First-principles data

Crystal, System, Method, Remark, "Passivation energy with atoms taken from or released to H2 and O2 molecules, EF at mid-gap of Si (negative exothermic) [eV]", Passivation reaction energy (negative if exothermic) from H2O (Fermi level at mid-gap of Si) [eV]
O vacancy with added H and OH near the interface of SiO2 on Si(001) (model 3), 1.8 Å from interface 1 on the amorphous SiO2 side, HISS, one site in one model; a lower structure may be missing; its depth differs with its charge; not checked against measurements, -4.48, -1.72